First-principles data

When As₄Te₅ (P2₁/m, no. 11) is calculated with B3LYP, the calculated band gap is 1.84 eV. We ran PET-OMat-S (machine-learned potential) on WNi₈ (I4/mmm, no. 139) and found that its stiffness matrix element C44 is 131.3 GPa, its Poisson's ratio νH in the Hill approximation is 0.311, its longitudinal sound speed in the polycrystalline material is 5.614 km s⁻¹, its transverse acoustic velocity vT in polycrystalline form is 2.942 km s⁻¹ and its Debye temperature from elastic wave velocities is 437.3 K. We ran HSE06+D3 on CH₄N₂S (P2₁/c, no. 14) (pressurized to 8 GPa) (remark: doubtful: two programs disagree under rVV10) and found that its calculated band gap is 4.78 eV. We ran PET-OMat-S (machine-learned potential) on CrRu₈ (I4/mmm, no. 139) and found that its bulk modulus B is 272 GPa. Measurements on unstrained Y2O3 (cubic, Ia-3) find a band gap of 5.6 eV. When Gd2S3-type Y₂O₃ (Pnma, no. 62) (-1% [010] uniaxial strain) is calculated with HSE06 hybrid DFT, the calculated minimum direct band gap is 4.323 eV, the strain-induced change in total energy is 1.344 meV per atom and the tension-positive uniaxial stress is -3.173 GPa. When Fe₂PtAu₃Ir₂ (Pmmm, no. 47) (biaxially strained by -1.6% in the (010) plane) is calculated with r2SCAN meta-GGA, the electronic DOS in a window of about ±0.2 eV centered on the Fermi energy is 0.701 states/eV per atom, the spin polarization near the Fermi level is -53.20 % and the maximum site-projected spin moment is 3.421 Bohr magnetons. We ran Hartree-Fock on B₂PN (I-42d, no. 122) and found that its atomic volume is 8.7 Å³ per atom. We ran SCAN+rVV10 on ZrS₂ (P6₃mc, no. 186) (biaxially strained by +0.5% in the (0001) plane) and found that its atomic volume is 23.4 Å³ per atom.